Ru3Pt2NiAl2 (P4/mmm)
functional: r2SCAN
a-axis lattice constant: 2.774 angstrom
cell parameter along the c axis: 14.02 angstrom
D_calc: 12.41 g/cm3
nearest-neighbor distance averaged over all atoms: 2.600 angstrom
min. Ru–1NN distance: 2.571 angstrom
maximum distance from Ru to its first-shell neighbors: 2.774 angstrom

NiB4 (R-3m), -0.8% (0001) biaxial strain
functional: OFR2
electronic DOS in a window of about ±0.2 eV centered on the Fermi energy: 0.169 states/eV per atom
energy difference ΔE with respect to the unstrained lattice: 1.252 meV/atom
average in-plane stress (σ_xx + σ_yy)/2 (tensile > 0): -3.338 GPa

Sc2TaNbN4O2 (Pm)
functional: HSE06
calculated minimum vertical band gap: 3.570 eV
reciprocal of the direction-averaged inverse hole effective mass: 1.057 m0

Ba3Mg4Zn2Sb6 (P31m), uniaxial strain ε = -1.6% along [11-20]
functional: HSE06
conduction-band effective mass: 0.30 m0

NbNi3Si2 (C2/m)
functional: PET-OMat-S (machine-learned potential)
min. optical phonon freq. at Γ (imag. as negative): 66.09 cm-1

Mg2Hg2ZnSe5 (Imm2), at the lattice parameters of Mg2Cd2ZnSe5
functional: HSE06
calculated minimum vertical band gap: 1.631 eV

Mn4PdPt (Amm2), at the lattice parameters of Mn4PdNi
functional: PBEsol
nearest-neighbor distance averaged over all atoms: 2.377 angstrom
average of the 12 shortest interatomic distances from the Pt site: 2.568 angstrom

HfSeS4 (P2/m)
functional: DD-RSH-CAM
calculated E_gap: 1.40 eV

C14H8Se2 (Pbca)
functional: HISS
calculated minimum vertical band gap: 3.625 eV
reciprocal of the direction-averaged inverse hole effective mass: 1.609 m0

CoNi3Se2S2 (Cmm2)
functional: MS1
magnetization M: 0.15 μB/atom

Al8PAs5Sb2 (R3m), +1% biaxial strain in the (11-20) plane
functional: r2SCAN
reciprocal of the direction-averaged inverse hole effective mass: 0.286 m0
energy difference ΔE with respect to the unstrained lattice: 2.261 meV/atom
average in-plane stress (σ_xx + σ_yy)/2 (tensile > 0): 1.495 GPa

Sc2Rh4ZnIn (R-3m)
functional: PET-OMat-S (machine-learned potential)
C44: 60.43 GPa
ν_VRH: 0.306
longitudinal acoustic velocity (polycrystalline average): 5.110 km s⁻¹
transverse elastic wave velocity in the polycrystal: 2.702 km s⁻¹
Debye temperature from elastic constants: 356.8 K

YCuTe2 (P-3m1)
functional: PET-OMat-S+D3(BJ) (machine-learned potential)
B_0: 63 GPa

C18H4F4N4Te4 (P-1)
functional: rVV10
remark: doubtful
conduction-band effective mass: 1.72 m0

C6H18AlCl3N2 (Pnma)
functional: HSE06+D3
maximum distance from Al to its first-shell neighbors: 2.183 angstrom

HfNb3O8 (R-3m), -1% (0001) biaxial strain
functional: PET-OMAD-S (machine-learned potential)
average volume per atom: 10.1 Å^3/atom